First-principles data

Formula; System; Functional; Remark; Result
subsurface interstitial S under the stepped Rh(211) surface; 1.4 S atoms/nm², most stable site 2.15 to 4.3 Å deep; RPBE on rescaled rev-vdW-DF2 geometries; "the same calculation in rev-vdW-DF2 missed its lab check on pure metals; metastable, as a structure with a displaced host atom lies lower"; "absorption energy (S taken from gaseous H2S minus H2, negative if exothermic) 2.19 eV; energy relative to S on the surface 4.22 eV"
subsurface interstitial B under the Ru(10-10) surface; 1.4 B atoms/nm², most stable site 2.15 to 4.3 Å deep; BEEF-vdW on rescaled rev-vdW-DF2 geometries; the same calculation in rev-vdW-DF2 missed its lab check on pure metals; "absorption energy (B taken from gaseous BH3 minus 3/2 H2, negative if exothermic) 0.00 eV; energy relative to B on the surface 1.10 eV"
subsurface H_i at the Si/Ti-terminated C54-TiSi2(131) surface; axes chosen so that a < b < c, 1.4 hydrogen atoms per square nanometre, most stable site down to 2.15 Å below the surface; BEEF-vdW on rescaled rev-vdW-DF2 geometries; the same calculation in rev-vdW-DF2 missed its lab check on pure metals; "absorption energy (H taken from gaseous ½ H2, negative if exothermic) 0.63 eV; energy relative to H on the surface 0.77 eV"
C absorbed interstitially below the ferromagnetic Ni(111) surface; energetically most favourable site 2.15–4.3 Å into the slab, at 2.1 C atoms per square nanometre; rev-vdW-DF2; this method missed its lab check on pure metals; "absorption energy (C taken from gaseous CH4 minus 2 H2, negative if exothermic) 1.77 eV; energy relative to C on the surface -0.24 eV"